Crystal	Case	Functional	Remark	Energy of the transition state relative to the neutral passivated site alone and a hole at the valence edge of Si0.25Ge0.75 [eV]
dangling bond on a Ge atom back-bonded to two Ge and one Si, near the interface between SiO₂ and unstrained Si₀.₂₅Ge₀.₇₅(001)	0.5 Å into the Si0.25Ge0.75 from interface 2, total charge +1, reaction: Ge-H → bare Ge + H in a nearby bond	DFT-r2SCAN	one path at one site in one model; the same calculation in HSE06 missed its lab check	2.74